First-principles data

At the r2SCAN level, the (100) surface of FrLiPo in P4/nmm (10.3 Å thick layer) shows a surface formation energy of 0.24 J m⁻².
According to PET-MAD-S 1.6 (machine-learned potential), the (100) surface of CaYSe2F in P4/nmm (5.9 Å thick layer) (remark: doubtful: the cell's symmetry or starting geometry may have kept it from a lower structure) has a surface formation energy of 0.91 J m⁻².
At the BLYP level, the (001) surface of IrAsTe in P2_13 (6.2 Å thick layer) (remark: doubtful: it includes the strain energy of another functional's geometry) shows a surface formation energy of 0.72 J m⁻².
According to LDA, the (100) surface of Mg2LaZn2 in I4/mmm (8.6 Å thick layer) (remark: doubtful: it includes the strain energy of another functional's geometry) has a surface formation energy of 1.00 J m⁻².
According to mBEEF, the (11-20) surface of KAgF6 in R-3m (11.5 Å thick layer) (remark: doubtful: it includes the strain energy of another functional's geometry) has a surface formation energy of 0.15 J m⁻².
According to PBEsol, the (100) surface of α-HoSF (7.5 Å thick layer) has a surface formation energy of 0.79 J m⁻².
At the r2SCAN level, the (110) surface of Mo4Cr5 in I4/mmm (6.3 Å thick layer) shows a surface formation energy of 2.99 J m⁻².
According to MACE-MPA-0 (machine-learned potential), the (010) surface of TlGaO2 in Ima2 (12.0 Å thick layer) has a surface formation energy of 0.63 J m⁻².
According to PBEsol, the (100) surface of CaNi2SiAs in I4mm (4.0 Å film) has a surface formation energy of 1.28 J m⁻².
At the r2SCAN+SOC level, the (10-10) surface of YAlSi in P-62m (18.1 Å thick layer) shows a surface formation energy of 1.23 J m⁻².
At the HSE06 level, the (100) surface of KRh2As2 in I4/mmm (7.9 Å film) (remark: doubtful: it includes the strain energy of another functional's geometry) shows a surface formation energy of 0.97 J m⁻².
At the PBEsol level, the (11-20) surface of WMo2Ru3 in P-6m2 (8.2 Å film) shows a surface formation energy of 3.00 J m⁻².
According to r2SCAN, the (010) surface of β-RbCO2 (5.6 Å thick layer) has a surface formation energy of 1.46 J m⁻².
At the HSE06 level, the (10-10) surface of Y3Sb2S in P-3m1 (7.2 Å thick layer) (remark: doubtful: it includes the strain energy of another functional's geometry) shows a surface formation energy of 1.32 J m⁻².
At the LDA level, the (10-10) surface of TaCrN in P31m (17.5 Å thick layer) (remark: doubtful: it includes the strain energy of another functional's geometry) shows a surface formation energy of 3.11 J m⁻².
At the HISS level, the (101) surface of KGaPo2 in I4/mcm (8.2 Å thick layer) (remark: doubtful: it includes the strain energy of another functional's geometry) shows a surface formation energy of 0.26 J m⁻².
According to PET-OMat-S (machine-learned potential), the (001) surface of Hf4AuS8 in F-43m (5.2 Å thick layer) has a surface formation energy of 0.40 J m⁻².
According to PET-OMat-S (machine-learned potential), the (11-20) surface of KUF6 in R-3 (7.7 Å film) has a surface formation energy of 0.05 J m⁻².
At the PET-OMat-S (machine-learned potential) level, the (110) surface of half-Heusler MgCuSb (10.9 Å thick layer) shows a surface formation energy of 0.74 J m⁻².
At the HSE06 level, the (001) surface of rock-salt yttrium monosulphide in Fm-3m (13.6 Å thick layer) (remark: doubtful: it includes the strain energy of another functional's geometry) shows a surface formation energy of 0.56 J m⁻².
According to PBEsol, the (100) surface of BaLaBi in I4/mmm (7.4 Å film) has a surface formation energy of 0.66 J m⁻².
At the PET-MAD-S 1.6 (machine-learned potential) level, the (010) surface of Mg2ZnTe3 in Cc (13.4 Å thick layer) shows a surface formation energy of 0.35 J m⁻².
According to HSE06, the (11-20) surface of Pt2NiCuAl6 in P3m1 (6.2 Å film) (remark: doubtful: it includes the strain energy of another functional's geometry) has a surface formation energy of 1.55 J m⁻².
At the HSE12 level, the (100) surface of Pd5Au in C2/m (6.8 Å thick layer) (remark: doubtful: it includes the strain energy of another functional's geometry) shows a surface formation energy of 1.25 J m⁻².